Simulation summary

interstitial O2 in a-InGaZnO with In:Ga:Zn = 1:3:6, at a site beside a void where it rests at charge 0 as a triplet O2 molecule, with O bonded to no metal, and O bonded to Zn at 2.43 Å by HSE06 (relaxed in HSE06) (remark: a learned potential made the glass; not checked against measurements, and a related check on crystals missed; one site in one model) -> E_CBM - E(2-/0) 0.55 eV, E_CBM - E(-/0) 0.64 eV, E_CBM - E(2-/-) 0.47 eV
an isolated pair of neutral B and Cd atoms, lowest electronic state found, relative to the separate atoms by scalar-relativistic CCSD(T) (remark: not checked against measurements) -> interaction energy at a separation of 0.125 Å 10927.3 eV, interaction energy at a separation of 0.15 Å 7947.8 eV, interaction energy at a separation of 0.2 Å 4707.0 eV, interaction energy at a separation of 0.25 Å 2978.1 eV, interaction energy at a separation of 0.3 Å 1956.6 eV, interaction energy at a separation of 0.35 Å 1335.9 eV
bare (0001) surface of α-Al2O3, N atom (in C4H12NSi; bonded to 2 C and Si, and to Al of the surface) of the adsorbed product of the step SiMe2(NMe2)2 → SiMe2(NMe2)* + NMe2*, coverage 0.73 per nm² by HSE06 ΔSCF on r2SCAN+rVV10 geometries (remark: its lab check passed, but had no case like this; the product may have lower forms) -> EB(N 1s) (adsorbate-free surface E_vac = 0, calibrated to one experimental line) 404.69 eV
SrPd2P2 [I4/mmm], r2SCAN structure by r2SCAN meta-GGA -> ballistic conductance per unit area across the (001) plane 0.637 ×10¹⁵ S/m², ballistic conductance per unit area across the (100) plane 0.478 ×10¹⁵ S/m², ballistic conductance per unit area across the (110) plane 0.483 ×10¹⁵ S/m², ballistic conductance per unit area across the (101) plane 0.515 ×10¹⁵ S/m², ballistic conductance per unit area across the (111) plane 0.498 ×10¹⁵ S/m²
hydroxylated m-ZrO2(-111), bridging OH coverage 4.5 nm⁻², MoO2Cl2 adsorbed on a full inhibitor layer of acetylacetone (enol) (bound by Hacac + OH* → C5H7O2* + H2O; 3.0 per nm²), less one molecule per cell,, 1.33 nm² cell by r2SCAN+rVV10 (remark: the reference layer relaxed to a lower form) -> shortest chlorine–zirconium distance, from the molecule to the surface 3.03 Å, closest Mo···O contact, Mo of the molecule to O of an inhibitor 2.51 Å, shortest molybdenum–oxygen distance, from the molecule to the surface 2.20 Å, vertical position of the precursor's Mo atom relative to the topmost non-hydrogen atom of the unperturbed layer, positive above -1.4 Å, net Bader charge of the adsorbed molecule -0.13 e
AlN(0001), with NH2 on three in four of the top Al atoms and NH3 on the rest, Si atom (in Cl3Si; bonded to 3 Cl, and to N of the surface) of reacted SiCl4 (split into Cl3H2NSi (with NH2 from the slab, with no bond to the surface) and Cl (on Al)), coverage 1.00 per nm² by r2SCAN ΔSCF on r2SCAN+rVV10 geometries (remark: not checked against measurements; the slab has an unscreened polarization field; other products may be lower) -> Si 2p3/2 chemical shift referenced to the silicon atom bonded to 4 Cl in the free SiCl4 molecule -2.52 eV, Si 2p3/2 initial-state shift vs. Si bound to 4 Cl in SiCl4(g) -1.75 eV, Si 2p3/2 BE shift due to final-state effects, referenced to Si with 4 bonded Cl neighbors in SiCl4 vapor -0.77 eV
LaNiAsO [P4/nmm], r2SCAN structure by LAK -> ρλ along the a axis at constant λ 11.7 ×10⁻¹⁶ Ω m², c-axis ρ₀λ figure of merit in the constant-mean-free-path approximation 2000 ×10⁻¹⁶ Ω m², ρ0λ from the directionally averaged conductivity in the constant-mean-free-path approximation 17.5 ×10⁻¹⁶ Ω m²
HfO2, tetragonal, S.G. P42/nmc, clamped to the polar phase's (011) plane at -1% biaxial strain, in its own lowest orientation by r2SCAN meta-GGA (remark: the same calculation in r2SCAN+rVV10 missed its lab check; the tetragonal cell is distorted, and is tetragonal only on average) -> energy relative to the polar o-phase (Pca2_1) film 61.7 meV per formula unit
a-InZnO (In:Zn = 2:1), metal with a share of the trapped electrons at interstitial H (charge -1; with two electrons trapped on metals) by LAK on r2SCAN geometries (remark: such values missed their lab check, which had only other elements; a learned potential made the glass; most sites may ionize in a larger cell; some sites aren't minima in HSE06; most sites include a lasting rearrangement of the glass; most sites are probably less stable than at charge +1) -> ¹¹⁵In NMR quadrupolar coupling magnitude abs(C_Q), averaged over 13 In sites 229 MHz, ¹¹⁵In nuclear quadrupole coupling constant C_Q (absolute value, minimum over 13 indium sites) 92 MHz, magnitude of the ¹¹⁵In NQCC C_Q, highest of 13 In-occupied sites 442 MHz, 1σ dispersion in the magnitude of C_Q (e²qQ/h) for ¹¹⁵In over 13 indium sites 105 MHz, mean absolute ¹¹⁵In NQCC (C_Q) for the 3 sites with 3 O in the first coordination shell 251 MHz, mean absolute ¹¹⁵In NQCC (C_Q) for the 6 sites with 4 O in the first coordination shell 279 MHz
amorphous In-Ga-Zn-O (In:Ga:Zn = 5:1:3), H atom (neighbours Ga at 1.71 Å (which has 4 O), Zn at 1.80 Å (3 O); nearest O at 2.59 and 2.66 Å) at an O vacancy holding one H (charge +1; as H on metal; the missing O was bonded to 1 Ga and 2 Zn; nearest metals Ga at 1.8 Å, Zn at 2.0 Å, Zn at 2.3 Å, Zn at 2.9 Å and Zn at 3.2 Å) by HSE06 on r2SCAN geometries (remark: such values missed their lab check, which had only other elements; a learned potential made the glass) -> ²H C_Q 0.059 MHz, electric field gradient asymmetry parameter 0.35
F2 on clean Si0.5Ge0.5(100), p(2×2) reconstruction with asymmetric (buckled) dimers, coverage 0.82 per nm², reacted: split into 2 × F (on Si), 1 F-F bond opened by r2SCAN+rVV10 (remark: this method missed its lab check; one random arrangement of the alloy) -> energy change on reactive adsorption of the gas-phase molecule (negative if exothermic) -9.25 eV
the gas-phase dissociative ionization e⁻ + GeH(vinyl) → GeH + C2H3⁺ + 2 e⁻ by PBE0-D3(BJ)//ωB97X-D3(BJ) (remark: not checked against measurements) -> 0 K thermochemical threshold energy 11.80 eV
coplanar Se vacancy pair on neighbouring sites in free-standing 1T-SnSe2 monolayer by HSE06 hybrid DFT (remark: a carrier spreads over the cell; such sites, shapes and spins missed their lab check) -> overall spin moment when the charge is +1 1 Bohr magnetons
amorphous In-Ga-Zn oxide (In:Ga:Zn = 1:1:2), O atom (bonded to 2 Ga and 1 Zn; 2.93 Å from the defect) at interstitial H (charge -1; as H on metal; nearest metals Zn at 1.8 Å, In at 1.9 Å, Zn at 2.9 Å, Ga at 3.0 Å and Zn at 3.2 Å) by LAK on r2SCAN geometries (remark: such values missed their lab check; a learned potential made the glass; usually not the lowest form at this charge) -> C_Q (e²qQ/h) of ¹⁷O 4.46 MHz
RuAl [Pm-3m], freestanding (110) thin film (t = 2.95 nm), 14 atomic layers, with 7.9 O atoms/nm² adsorbed in an ordered layer on the top face by r2SCAN meta-GGA (remark: magnetic here, unlike the bulk, perhaps spuriously) -> relaxed interlayer distance between layers 1 and 2 from the top 2.174 Å, relaxed interlayer distance between layers 2 and 3 from the top 2.109 Å, relaxed interlayer distance between layers 3 and 4 from the top 2.117 Å
Hf0.5Zr0.5O2, tetragonal, S.G. P42/nmc, stress-free, one quasi-random Hf16Zr16O64 cell by r2SCAN+rVV10 -> cell volume normalised by the number of cation sites 33.27 Å3
ScF3(100) at its fivefold site, ligand transfer F* + Si(CH3)4 → CH3* + SiF(CH3)3, which hands CH3 to a top Sc atom (originally bonded to 5 F), 1.62 nm² cell by ωB97M-V//r2SCAN+rVV10 (remark: r2SCAN+rVV10 missed its lab check on barriers; the product has a lower form) -> effective barrier including desorption, defined as the largest rise from any state to a later state 2.43 eV
SiBr3N(CH3)2* → SiBr2N(CH3)2* + Br* on the Si-terminated NbSi2(10-12) surface by harmonic transition-state theory on RPBE//rev-vdW-DF2 (remark: the reactant is unbound in this method, so this means little) -> log10(kf/s⁻¹) at 200 °C 8.6, log10(kf/s⁻¹) at 300 °C 9.4, log10(kf/s⁻¹) at 400 °C 10.0
bare Pt(111) surface, reaction C5H14NSi* + H2O → SiMe3(NMe2) + OH* at a full inhibitor layer of (dimethylamino)trimethylsilane (bound by SiMe3(NMe2) → SiC5H14N* + ½ H2; 1.8 per nm²), 1.67 nm² cell by rev-vdW-DF2//r2SCAN+rVV10 (remark: r2SCAN+rVV10 missed its lab check on layers' densities and losses) -> activation energy from the adsorbed state 1.46 eV, transition-state level, with the zero of energy at the separated reactants 1.16 eV, adsorbed-product state energy with respect to the isolated reactants 0.54 eV, energy of the separated products relative to the separated reactants 1.47 eV, product desorption energy 0.94 eV
PH3 adsorbed on Rh(211) by detailed balance with unit sticking on RPBE//rev-vdW-DF2 (remark: the same calculation in rev-vdW-DF2 missed its lab check on binding energies) -> log10 k_des (s⁻¹) at 200 °C 3.9, log10 k_des (s⁻¹) at 300 °C 5.9, log10 k_des (s⁻¹) at 400 °C 7.2
gas-phase dissociation Mo(NtBu)(OH)2⁻ → Mo(NtBu)(OH)⁻ + OH by ωB97M-V//ωB97X-D3(BJ) (remark: not checked against measurements) -> reaction energy for dissociation at 0 K 4.22 eV
ZrO2 (polar orthorhombic Pca2₁) doped with Ba on 6.25% of the cation sublattice and charge-balanced by vacancies on 3.12% of O sites, stress-free, one quasi-random Zr30Ba2O62 cell, uniform polarization reversal with oxygen crossing the cation planes, through Pbcm by HSE06 on r2SCAN+rVV10 geometries -> calculated band gap (at the transition state) 4.92 eV
amorphous In-Ga-Zn-O (In:Ga:Zn = 2:3:1), In atom (bonded to 6 O; 3.92 Å from the defect) at an O vacancy (charge 0; the missing O was bonded to 1 In, 1 Ga and 1 Zn; nearest metals Ga at 1.4 Å, Zn at 2.0 Å, In at 2.0 Å, In at 3.3 Å and Zn at 3.4 Å) by LAK on r2SCAN geometries (remark: such values missed their lab check, which had only other elements; a learned potential made the glass) -> C_Q(¹¹⁵In) -221 MHz
amorphous In-Ga-Zn oxide (In:Ga:Zn = 10:1:1), O atom (bonded to 3 In; 3.72 Å from the defect) at an O vacancy (charge +2; the missing O was bonded to 3 In; nearest metals In at 1.7 Å, In at 2.3 Å, In at 2.4 Å, In at 3.1 Å and In at 3.3 Å) by r2SCAN meta-GGA (remark: such values missed their lab check; a learned potential made the glass; includes a lasting rearrangement of the glass) -> C_Q (e²qQ/h) of ¹⁷O 5.30 MHz, electric field gradient asymmetry parameter 0.38